Formula  Symmetry  System  Theory  Remark  Substitutional energy [eV]
ordered Hf<sub>0.5</sub>Zr<sub>0.5</sub>  P-6m2, no. 187  Na<sub>Zr</sub>, 1 in every 18 substituted  DFT (r2SCAN)  doubtful: it includes the strain energy of another functional's geometry  1.87
ordered Hf<sub>0.25</sub>Zr<sub>0.75</sub>C  Cmmm, no. 65  Mo<sub>Hf</sub>, (110)-oriented, in-plane biaxial strain of -2.4%, 1 of 4 sites doped  PET-OMat-S (machine-learned potential)  -  1.79
HfZrSe<sub>3</sub>S<sub>3</sub>  Pm, no. 6  As<sub>S</sub> (site 3 of 3), 1 in every 12 substituted  DFT (LDA)  doubtful: it includes the strain energy of another functional's geometry  2.27
Pt4GeSi3  Pm  Al substituting for Si (site 2 of 3), 1 in 12  PET-OMAD-S (machine-learned potential)  -  -0.67
HfZr<sub>5</sub>N<sub>6</sub>  P2/m, no. 10  O<sub>N</sub> (site 2 of 4), 1 in every 12 substituted  MACE-MPA-0 (machine-learned potential)  -  -1.43
GaAlO<sub>3</sub>  -  Zn<sub>Ga</sub> in a sheet, 1 in every 7 substituted  r2SCAN+rVV10  doubtful: it includes the strain energy of another functional's geometry  1.92
Li<sub>2</sub>AgSn  F-43m, no. 216  Mg<sub>Ag</sub>, 1 in every 8 substituted  PW91  doubtful: it includes the strain energy of another functional's geometry  0.01
indium antimonide  Cmcm, no. 63  Sn<sub>In</sub> (next to 6 Sb), 1 in every 12 substituted  WC  doubtful: it includes the strain energy of another functional's geometry  0.03
MoSSe  P-6m2  As substituting for Se, 1 in 8  DFT (r2SCAN)  doubtful: it includes the strain energy of another functional's geometry  1.66
Mo<sub>3</sub>CrN<sub>4</sub>  P-6m2, no. 187  Cu<sub>Cr</sub>, 1 in every 4 substituted  DFT (PBEsol)  -  2.77
K2HgO2  I4/mmm  Sb substituting for Hg, 1 in 5  PBE+D3(BJ)  doubtful: it includes the strain energy of another functional's geometry  -0.21
TaSnSe<sub>4</sub>  P-3m1, no. 164  In<sub>Ta</sub>, 1 in every 4 substituted  PBE+D3(BJ)  -  1.01
BAlSb<sub>2</sub>  R3m, no. 160  Ge<sub>B</sub>, 1 in every 7 substituted  WC  doubtful: it includes the strain energy of another functional's geometry  -0.85
CuZnAl<sub>4</sub>  I422, no. 97  Ag<sub>Cu</sub>, 1 in every 4 substituted  RPBE  doubtful: it includes the strain energy of another functional's geometry  0.60
C15 ZrV<sub>2</sub>  Fd-3m, no. 227  Ru<sub>V</sub>, 1 in every 16 substituted  SevenNet-0 (machine-learned potential)  -  -2.02
diplatinum silicide  I4/mmm, no. 139  Ni<sub>Pt</sub>, 1 in every 16 substituted  DFT (PBEsol)  -  0.47
KAu<sub>5</sub>  P6/mmm, no. 191  Ba<sub>K</sub>, 1 in every 6 substituted  MS2  doubtful: it includes the strain energy of another functional's geometry  -1.63
GaAl2  P-3m1  Zn substituting for Ga, 1 in 9  DFT (PBEsol)  doubtful  0.15
Pt<sub>5</sub>TlSi  P4/mmm, no. 123  In<sub>Tl</sub>, (001) biaxial strain ε<sub>∥</sub> = +2.25% (ordered-cell indexing), 1 of 4 sublattice sites  DFT (LDA)  doubtful: it includes the strain energy of another functional's geometry  -1.32
ScCu<sub>2</sub>GaO<sub>4</sub>  P-3m1, no. 164  Zn<sub>Ga</sub>, 1 in every 4 substituted  RPBE  doubtful: it includes the strain energy of another functional's geometry  1.15
HfTi<sub>5</sub>N<sub>6</sub>  P-1, no. 2  C<sub>N</sub> (next to 2 Hf and 4 Ti), 1 in every 12 substituted  DFT (LDA)  doubtful: it includes the strain energy of another functional's geometry  2.71
ordered In<sub>0.75</sub>Ga<sub>0.25</sub>As  R3m, no. 160  Hg<sub>Ga</sub>, 1 in every 4 substituted  DFT (LDA)  doubtful: it includes the strain energy of another functional's geometry  1.15
BaSrZrGeO<sub>6</sub>  F-43m, no. 216  K<sub>Ba</sub>, 1 in every 4 substituted  WC  doubtful: it includes the strain energy of another functional's geometry  4.43
InGaAl₂O₆  R3, rhombohedral  Zn atom occupying a Ga lattice site, 1 out of 4  DFT (LDA)  doubtful: it includes the strain energy of another functional's geometry  2.88